First-principles data

1. Ba₂Au₄AlSn₃ in P-4m2: r2SCAN meta-GGA mean Bader charge (Ba) 1.30 e, mean Bader charge (Au) -1.20 e, mean Bader charge (Al) 1.22 e, mean Bader charge (Sn) 0.32 e
2. La₄CoPt₃ in Pmm2: r2SCAN meta-GGA sizes of spin moments (with spin-orbit coupling, Co) 1.32 μB
3. RbOsF8 in P4/nmm: r2SCAN meta-GGA Neel temperature 3.7 K, mean field temperature 9.4 K, Curie Weiss temperature -7.7 K, magnon bandwidth 5.3 meV, fastest magnon speed 3.3 km/s, slowest magnon speed 0.84 km/s
4. C₅H₁₄AsNO₄ in P2₁: r²SCAN+rVV10 field gradient Vzz (As) -8.71 ×10²¹ V/m², field gradient's asymmetry (As) 0.44, quadrupole coupling size (As) 65.5 MHz, highest NQR line (As) 33.8 MHz, field gradient Vzz (N) -2.79 ×10²¹ V/m², field gradient's asymmetry (N) 0.90